Computed values

Compound  Symmetry  System  Functional  Remark  Defect formation energy relative to the lowest-energy F site at the Co-rich limit where a native defect becomes spontaneous [eV]
CoSi2 (cobalt silicide)  Fm-3m, no. 225  F substituting for Co in an off-center position  r2SCAN  not checked against measurements  0.21